Computed values

Q: What does full matrix elements in PBEsol, on HSE06's bands give for monoclinic K$_3$Cd$_2$SbO$_6$ (#12)?
A: The electron mobility μ$_e$ (full matrix elements) is 98 cm² V⁻¹ s⁻¹.

Task: estimate the full matrix elements in PBEsol, on HSE06's bands result for alpha-gallium nitride (carriers: electrons).
Answer: electron mobility μ$_e$ (full matrix elements) 1800 cm² V⁻¹ s⁻¹